First-principles data

formula & space group & method & result \\
\hline
cubic Zn$_{2}$AgPt & Fm$\bar{3}$m & r2SCAN & mean net atomic charge of Pt from Bader analysis -1.00 e; mean net atomic charge of Ag from Bader analysis -0.06 e; mean net atomic charge of Zn from Bader analysis 0.53 e \\
BaDy$_2$CoO$_5$ & Immm & r2SCAN+U & mean net atomic charge of Ba from Bader analysis 1.55 e; mean net atomic charge of Dy from Bader analysis 2.13 e; mean net atomic charge of Co from Bader analysis 1.31 e; mean net atomic charge of O from Bader analysis -1.42 e \\
SrBi2Te4 & R-3m & r2SCAN+rVV10 & mean net atomic charge of Sr from Bader analysis 1.44 e; mean net atomic charge of Bi from Bader analysis 0.83 e; mean net atomic charge of Te from Bader analysis -0.78 e \\
orthorhombic Al$_{5}$MgSc$_{2}$ & Amm2 & r2SCAN & mean net atomic charge of Sc from Bader analysis 1.28 e; mean net atomic charge of Mg from Bader analysis 1.46 e; mean net atomic charge of Al from Bader analysis -0.80 e \\
orthorhombic Cu$_{2}$BiYSr$_{2}$O$_{7}$ & Ima2 & r2SCAN+U & mean net atomic charge of Sr from Bader analysis 1.61 e; mean net atomic charge of Y from Bader analysis 2.23 e; mean net atomic charge of Bi from Bader analysis 1.73 e; mean net atomic charge of Cu from Bader analysis 1.10 e; mean net atomic charge of O from Bader analysis -1.34 e \\
Ca2Cu3AgP4 & P-4m2 & r2SCAN & mean net atomic charge of Ca from Bader analysis 1.45 e; mean net atomic charge of Cu from Bader analysis 0.14 e; mean net atomic charge of Ag from Bader analysis -0.02 e; mean net atomic charge of P from Bader analysis -0.83 e \\
hexagonal Ag$_{2}$Pt$_{3}$Ba & P6/mmm & r2SCAN & mean net atomic charge of Ba from Bader analysis 1.38 e; mean net atomic charge of Pt from Bader analysis -0.51 e; mean net atomic charge of Ag from Bader analysis 0.07 e \\
tetragonal SnScLa & P4/nmm & r2SCAN & mean net atomic charge of La from Bader analysis 1.23 e; mean net atomic charge of Sc from Bader analysis 1.16 e; mean net atomic charge of Sn from Bader analysis -2.39 e \\